Simulation summary

We ran DFT-PBE on B2Ni6Sn5 (No. 189) and found that its atomic volume is 15 Å³/atom.
When CdMnTe2 (No. 164) (uniaxial strain ε = -1% along [0001]) is calculated with DFT (LDA), the atomic volume is 24 Å³/atom.
When InGa5N6 (Cm) is calculated with DFT-PBEsol, the atomic volume is 12 Å³/atom.
When AlLuO6Sc2 (No. 187) (P = 6 GPa) is calculated with PET-MAD-S 1.6 (machine-learned potential), the atomic volume is 12 Å³/atom.
We ran DFT (LDA) on BiSbTe3 (No. 11) ((001) plane strained biaxially by -0.5%) and found that its atomic volume is 32 Å³/atom.
When Co6Ho3In5 (No. 71) is calculated with DFT-PBE, the atomic volume is 19 Å³/atom.
We ran PET-OMAD-S (machine-learned potential) on As2Br2Na3P (No. 42) and found that its atomic volume is 29 Å³/atom.
We ran revPBE on HgZn2SeTe2 (P3m1) (at 6 GPa) and found that its atomic volume is 27 Å³/atom.